compound	space group	case	method	remark	result
ordered Ga0.5Al0.5P	Pmc2_1	[001] axis strained uniaxially by +2.4%	PBE+D3(BJ)	-	orientationally averaged effective hole mass (harmonic average) 0.339 m_e
ScZnInO4	R3m	sheared by +4.5% between the [0001] and [1-100] axes	LDA	doubtful	orientationally averaged effective hole mass (harmonic average) 1.113 m_e
Na3SI	Pm-3m	-	r²SCAN+D4	-	orientationally averaged effective hole mass (harmonic average) 1.061 m_e; isotropic shear modulus μ (Hill approximation) 13.09 GPa; Hill-averaged Young's modulus 32.58 GPa; Hill-averaged Poisson ratio 0.244; longitudinal acoustic velocity (polycrystalline average) 3.861 km s⁻¹
CsAsCl4	Cmmm	-	LDA	doubtful	orientationally averaged effective hole mass (harmonic average) 1.410 m_e
InGa3AlN5	Cm	[100] axis strained uniaxially by +1%	PBE	doubtful	orientationally averaged effective hole mass (harmonic average) 0.367 m_e
HgBe5Te6	Cm	-	r2SCAN	-	orientationally averaged effective hole mass (harmonic average) 0.300 m_e
ordered PbS0.25Se0.75	Pm	at 2 GPa	rev-vdW-DF2	doubtful	orientationally averaged effective hole mass (harmonic average) 0.209 m_e
ZrSiC2	P3m1	-	LAK	-	orientationally averaged effective hole mass (harmonic average) 0.806 m_e
TiRuTe	F-43m	+3% biaxial strain parallel to (111)	rSCAN	-	orientationally averaged effective hole mass (harmonic average) 0.517 m_e; strain energy per atom 23.77 meV atom⁻¹; mean in-plane stress (negative in compression) 6.395 GPa
LuF3	P-3m1	-1.2% biaxial strain parallel to (0001)	PBE	doubtful	orientationally averaged effective hole mass (harmonic average) 2.485 m_e
Na5F3Cl2	R-3m	at 3 GPa	r2SCAN	-	orientationally averaged effective hole mass (harmonic average) 1.179 m_e
Y2GeSiO7	Cm	-	r2SCAN	doubtful	orientationally averaged effective hole mass (harmonic average) 3.106 m_e
Cd3ZnSe4	Cm	-2% biaxial strain in the (010) plane	PBEsol	-	orientationally averaged effective hole mass (harmonic average) 0.195 m_e; strain energy per atom 5.363 meV atom⁻¹; mean in-plane stress (negative in compression) -1.454 GPa
Mg2GeO4	P-3m1	[11-20] axis strained uniaxially by +0.8%	r2SCAN	-	orientationally averaged effective hole mass (harmonic average) 7.861 m_e; strain energy per atom 0.276 meV atom⁻¹; uniaxial stress σ (positive in tension) 1.200 GPa
Sr2HfTiO6	I4/m	-	mBJ	doubtful	orientationally averaged effective hole mass (harmonic average) 2.232 m_e
SnGeSi2O8	P3	+0.8% biaxial strain in the (0001) plane	r2SCAN	-	orientationally averaged effective hole mass (harmonic average) 2.594 m_e; strain energy per atom 0.137 meV atom⁻¹; mean in-plane stress (negative in compression) 0.472 GPa